Computed values

[PBEsol ΔSCF on r²SCAN geometries] TiN(001)/a-HfO2/TiN(001) MIM structure with 5.2 added oxygen atoms per nm², added F atom (bonded to 1 Ti at 1.92 Å and 1 Hf at 2.61 Å with an angle of 129°; 1.9 Å into the amorphous HfO2 from the electrode's outer plane) at F on O's site (1.9 Å into the amorphous HfO2 from the electrode's outer plane) in a stack (remark: atoms' shifts narrowly missed their lab check; one small model of the interface; the stack has a lower, rebuilt form; the oxide's binding energies are probably too high): Fermi-level-referenced F 1s binding energy (calibrated with one measured line) = 683.96 eV
[r²SCAN ΔSCF on r²SCAN+rVV10 geometries] bare Rh(111), F atom (bonded to Mo; F-Mo 1.87 Å) of intact adsorbed MoF6, coverage 1.01 per nm² (remark: its lab check passed, but had no case like this; a charge-transfer final state, so the main line may lie higher): F 1s XPS peak position on a Fermi-referenced binding-energy scale calibrated with one measured line = 682.81 eV
[PBEsol ΔSCF on r²SCAN+rVV10 geometries] hydroxylated monoclinic HfO2(-111), with 2.3 terminal OH and 2.3 bridging OH per nm², F atom (bonded to C, and to Hf of the surface) of intact adsorbed hexafluoroacetylacetone (enol), coverage 0.76 per nm² (remark: its lab check passed, but had no case like this; at best metastable, as a reacted form is lower; a bond of the surface opens): binding energy Eb of the fluorine 1s level with respect to the vacuum level of the surface without adsorbates (calibrated to one measured line) = 692.92 eV
[r²SCAN ΔSCF on r²SCAN+rVV10 geometries] dried amorphous SiO2 substrate with exposed, strained silicon sites and 1.4 × 10¹⁴ free OH groups per cm², F atom (in C5HF6O2; bonded to C; one of 6 alike) of reacted hexafluoroacetylacetone (enol) (split into C5HF6O2 (on Si) and H (on O)), coverage = 0.69/nm2 (remark: its lab check passed, but had no case like this; one small patch, and a learned potential made the glass; the surface is metastable, as it has a lower form; other products may be lower): binding energy Eb of the fluorine 1s level with respect to the vacuum level of the surface without adsorbates (calibrated to one measured line) = 693.80 eV
[r²SCAN ΔSCF on r²SCAN+rVV10 geometries] OH-terminated amorphous InGaZnO4 (6.9 OH nm⁻²), F atom (bonded to C; one of 6 alike) of intact adsorbed hexafluoroacetylacetone (enol), coverage = 0.86/nm2 (remark: its lab check passed, but had no case like this; one small patch, and a learned potential made the glass; the surface is metastable, as it has a lower form; at best metastable, as a reacted form is lower; a bond of the surface opens): binding energy Eb of the fluorine 1s level with respect to the vacuum level of the surface without adsorbates (calibrated to one measured line) = 693.14 eV
[PBEsol ΔSCF on r²SCAN+rVV10 geometries] bare Cu(111) surface, F atom (bonded to C; one of 3 alike) of intact adsorbed CF3, coverage = 1.14/nm2 (remark: its lab check passed, but had no case like this): F 1s XPS peak position on a Fermi-referenced binding-energy scale calibrated with one measured line = 685.88 eV
[r²SCAN ΔSCF on r²SCAN+rVV10 geometries] TiN(111) covered by 2/3 ML O + 1/3 ML OH, both on the N sites that continue the bulk lattice, F atom (in F4S, which has no bond to the surface; bonded to S; one of 2 alike) of reacted SF6 (split into F4S (with no bond to the surface) and 2 × F (on Ti)), coverage = 1.08/nm2 (remark: its lab check passed, but had no case like this; an idealized termination; other products may be lower; a charge-transfer final state, so the main line may lie higher): F 1s XPS peak position on a Fermi-referenced binding-energy scale calibrated with one measured line = 687.50 eV
[r²SCAN ΔSCF on r²SCAN+rVV10 geometries] clean (-111) face of ZrO2 in the monoclinic phase, F atom (in F5W; bonded to W, and to Zr of the surface; F-W 2.08 Å, F-surface Zr 2.14 Å) of reacted WF6 (split into F5W (on O and Zr) and F (on Zr)), coverage = 0.75/nm2 (remark: its lab check passed, but had no case like this; other products may be lower): binding energy Eb of the fluorine 1s level with respect to the vacuum level of the surface without adsorbates (calibrated to one measured line) = 689.98 eV
[r²SCAN ΔSCF on r²SCAN+rVV10 geometries] bare Mo(110), F atom (in CF; bonded to C) of reacted CF2 (split into CF (on Mo) and F (on Mo)), coverage 0.89 per nm² (remark: its lab check passed, but had no case like this; other products may be lower): F 1s XPS peak position on a Fermi-referenced binding-energy scale calibrated with one measured line = 685.16 eV
[PBEsol ΔSCF on r²SCAN+rVV10 geometries] RuAl(110) (clean surface), F atom (bonded to W, and to Al of the surface; F-W 2.05 Å, F-surface Al 1.89 Å; one of 2 alike) of intact adsorbed WF6, coverage = 1.00/nm2 (remark: its lab check passed, but had no case like this; partly dissociated, with a bond stretched by over 18%; at best metastable, as a reacted form is lower): F 1s XPS peak position on a Fermi-referenced binding-energy scale calibrated with one measured line = 685.11 eV
[HSE06 ΔSCF on r²SCAN+rVV10 geometries] β-Si3N4(0001) slab terminated by 6.0 NH2 and 6.0 NH per square nanometer of surface, F atom (bonded to Si of the surface; accepting an H bond from N) of reacted XeF2 (split into Xe (with no bond to the surface), F (with no bond to the surface) and F (on Si)), coverage = 0.67/nm2 (remark: its lab check passed, but had no case like this; other products may be lower): binding energy Eb of the fluorine 1s level with respect to the vacuum level of the surface without adsorbates (calibrated to one measured line) = 689.58 eV
[PBEsol ΔSCF on r²SCAN+rVV10 geometries] clean (010)-oriented NiSi surface (Pnma convention, b shorter than a and c), F atom (in C4F5; bonded to C; F-C 1.42 Å; one of 4 alike) of reacted hexafluorobutadiene (split into C4F5 (on Ni and Si) and F (on Si)), coverage = 0.89/nm2 (remark: its lab check passed, but had no case like this; the thin slab distorts; the surface is metastable, as it has a lower form; other products may be lower): F 1s XPS peak position on a Fermi-referenced binding-energy scale calibrated with one measured line = 685.78 eV
[PBEsol ΔSCF on r²SCAN+rVV10 geometries] Si(111), with one H on each top Si atom, F atom (bonded to Si of the surface; accepting an H bond from F) of reacted XeF2 (split into Xe (with no bond to the surface), F (on Si) and HF (with H from the slab, with no bond to the surface)), coverage 0.87 per nm² (remark: its lab check passed, but had no case like this; other products may be lower): binding energy Eb of the fluorine 1s level with respect to the vacuum level of the surface without adsorbates (calibrated to one measured line) = 690.65 eV
[HSE06 ΔSCF on r²SCAN+rVV10 geometries] clean α-Al2O3(0001), F atom (bonded to Al of the surface) of reacted CF2 (split into CF (on Al and O) and F (on Al)), coverage = 0.73/nm2 (remark: its lab check passed, but had no case like this; other products may be lower): binding energy Eb of the fluorine 1s level with respect to the vacuum level of the surface without adsorbates (calibrated to one measured line) = 689.60 eV
[r²SCAN ΔSCF on r²SCAN+rVV10 geometries] MgO(100) (clean surface), F atom (bonded to 5 Mg of the surface) of reacted CF2 (split into CO (with O from the slab, on Mg) and 2 × F (on Mg)), coverage = 0.71/nm2 (remark: its lab check passed, but had no case like this; other products may be lower): binding energy Eb of the fluorine 1s level with respect to the vacuum level of the surface without adsorbates (calibrated to one measured line) = 690.25 eV
[r²SCAN ΔSCF on r²SCAN+rVV10 geometries] uncovered, distorted (100) face of TaN in its cubic phase, F atom (bonded to Ta of the surface; one of 2 alike) of reacted F2 (split into 2 × F (on Ta)), coverage = 0.65/nm2 (remark: its lab check passed, but had no case like this; the thin slab distorts; the surface is metastable, as it has a lower form; the slab is probably too thin, so it may be 0.4 eV off; other products may be lower): F 1s XPS peak position on a Fermi-referenced binding-energy scale calibrated with one measured line = 684.21 eV
[RPBE ΔSCF on r²SCAN+rVV10 geometries] Ir(111) with one fcc-bound O atom per four top-layer Ir atoms (2×2 periodicity), F atom (bonded to Ir of the surface; F-surface Ir 1.94 Å) of reacted NF3 (split into NO (with O from the slab, with no bond to the surface) and 3 × F (on Ir)), coverage = 0.98/nm2 (remark: its lab check passed, but had no case like this; other products may be lower): F 1s XPS peak position on a Fermi-referenced binding-energy scale calibrated with one measured line = 681.94 eV
[HSE06 ΔSCF on r²SCAN+rVV10 geometries] AlN(10-10) (clean surface), F atom (in CF; bonded to C) of reacted CF2 (split into CF (on Al and N) and F (on Al)), coverage = 1.08/nm2 (remark: its lab check passed, but had no case like this; other products may be lower): binding energy Eb of the fluorine 1s level with respect to the vacuum level of the surface without adsorbates (calibrated to one measured line) = 690.92 eV
[RPBE ΔSCF on r²SCAN+rVV10 geometries] pristine C54 TiSi2(001), F atom (bonded to Mo) of intact adsorbed MoF6, coverage = 0.64/nm2 (remark: its lab check passed, but had no case like this; the thin slab distorts; the surface is metastable, as it has a lower form; partly dissociated, with a bond stretched by over 18%; at best metastable, as a reacted form is lower; a bond of the surface opens): F 1s XPS peak position on a Fermi-referenced binding-energy scale calibrated with one measured line = 683.57 eV